Calculated properties

At the r2SCAN meta-GGA level, PdAuSn4 in P21/c shows a DOS at E_F with SOC of 0.40 per eV per atom.
At the r²SCAN+U level, Bi2NiO6 in P42/mnm shows an average spin moment per Ni atom including induced moments of 2 μB.